Simulation summary

a doubly H-occupied O vacancy in amorphous InGaZnO4 (16 sampled sites that can trap electrons, Fermi level at the conduction band minimum) was studied in DD-PBE0 (remark: a learned potential made the glass; not checked against measurements), where its share of sites most stable in charge state +2 equals 69 % and its share of sites most stable in charge state 0 equals 31 %.
Within r2SCAN meta-GGA, Mg1 O1 (Fm-3m, cubic) (in shear on (110) along [1-10], other stresses relaxed) (remark: past the first instability in r2SCAN) is found to have a shear-induced dilatation at 17.5% shear strain of 4.5 %, a shear-induced dilatation at 21% shear strain of 6.3 %, a shear-induced dilatation at 24.5% shear strain of 8.3 %, a shear-induced dilatation at 28% shear strain of 10.4 % and a shear-induced dilatation at 31.5% shear strain of 12.7 %.
A F interstitial (F_i) in alpha-quartz SiO2 (charge 0, spin 1/2, about C1 symmetry, nucleus: Si with 4 O at 1.60 to 1.68 Å, 1.68 Å from the atom with the most spin) was studied in r²SCAN on HSE06 geometries, where its Voronoi atomic spin population ρ equals -0.007 electrons.
The band of the O-H stretch of hydrogen-bonded OH bonded to Si (one mode per cell) at the reacting site after the step O-H* + Hf(NEtMe)4 → O-Hf(NEtMe)3* + HNEtMe on dimerized Si(100)-(2×1) slab with one Si–OH and one Si–H bond per dimer (all Si–OH on the same side of the row) (1.2 nm² cell) was studied in DFT (PBEsol) (remark: not checked against measurements; the product may have lower forms), where its IIR per cell (E ⊥ surface) equals 500 km/mol.
Tetrakis(ethylmethylamido)hafnium adsorbed on a full inhibitor layer of aniline (bound by aniline + OH* → C6H6N* + H2O; 4.2 per nm²), less one molecule per cell, on amorphous HfO2 with 6.7 OH per nm² (1.19 nm² cell, gas at 10 Pa) was studied in transition-state theory on optB88-vdW//r²SCAN+rVV10 (remark: not checked against measurements; crowded by its periodic images; one patch of a glass that a learned potential made; with estimated vibrations), where its log10 of the equilibrium fractional coverage by the intact molecule at 250 °C, ignoring reactions equals -5.1.
Within transition-state theory on RPBE with r²SCAN+rVV10's prefactor, the W monomer on Ru(0001) with a quarter of the first-layer atoms replaced by Ta (remark: not checked against measurements; the added element's arrangement is assumed) is found to have a jump rate per path along the easiest diffusion direction at 25 °C of 5e-15 s⁻¹, a jump rate per path along the easiest diffusion direction at 100 °C of 1.2e-09 s⁻¹, a jump rate per path along the easiest diffusion direction at 250 °C of 0.0016 s⁻¹ and a jump rate per path along the easiest diffusion direction at 400 °C of 4.0 s⁻¹.
Within HSE06 (partly with r²SCAN force constants) + T-matrix and Boltzmann transport, a Na-for-Si substitution (Na_Si) in beta-Si3N4 (charge -3, no free-carrier scattering, 1e20 defects/cm³, averaged over directions) (remark: the same calculation in r2SCAN missed its lab check on dopants that give free carriers; the defect's scattering is probably a little low; this method makes the pure crystal's conductivity far too high) is found to have a κL (300 K, defect IFC perturbation only) of 63.2 W/m·K.
Within scalar-relativistic r²SCAN, a two-atom system of uncharged H and Cu in free space (lowest electronic state found, spin-unrestricted) is found to have a ⟨S²⟩ value at R = 0.05 Å of 0.00, a ⟨S²⟩ value at R = 0.07 Å of 0.00, a ⟨S²⟩ value at R = 0.1 Å of 0.00, a ⟨S²⟩ value at R = 0.125 Å of 0.00, a ⟨S²⟩ value at R = 0.15 Å of 0.00 and a ⟨S²⟩ value at R = 0.2 Å of 0.00.
a freestanding (001)-oriented tetragonal ZrO2 (P42/nmc) thin film with a thickness of 6 cation layers (indexed on a 3.6 × 3.6 × 5.2 Å cell, at -3% biaxial strain, bare) was studied in HSE06 on r²SCAN+rVV10 geometries (remark: not checked against measurements; the k-mesh can miss a band edge), where its electron affinity from the bulk CBM, averaged over both surfaces equals 2.93 eV.
The reaction Hf(NMe2)4 → C8H23HfN4* + H* (by C-H scission; Hf(NMe2)4 = tetrakis(dimethylamido)hafnium) at a full inhibitor layer of 1,3-dimethylimidazol-2-ylidene (bound by IMe → C5H7N2* + ½ H2; 3.4 per nm²) on pristine W(110) (1.48 nm² cell) was studied in r²SCAN+rVV10, where its reacting C–H bond distance at the saddle point equals 1.68 Å, its reacting H–W bond distance at the saddle point equals 1.86 Å and its reacting C–W bond distance at the saddle point equals 2.60 Å.
CHCHCHCHCHCH on the (0001) surface of cobalt was studied in r²SCAN+rVV10//rev-vdW-DF2 (remark: the same calculation in rev-vdW-DF2 missed its lab check), where its formation energy referenced to gas-phase CH4 and H2 equals 6.34 eV.
Within transition-state theory on optB88-vdW//r²SCAN+rVV10, the reaction MoCl5 → MoCl5* (between the inhibitors) at a full inhibitor layer of pivalic acid (bound by tBuCOOH → C5H9O* + O* + ½ H2; 2.6 per nm²) on pristine Mo(110) (1.54 nm² cell, gas at 10 Pa) (remark: not checked against measurements; from a constrained structure, not a true saddle; the adsorbed precursor is ionized, so this holds only at about one per cell; the top may be a constrained point on the way into the layer; with estimated vibrations) is found to have a log10 of the first-order rate constant for reaction of the adsorbed species, in s⁻¹, at 400 °C of 9.0.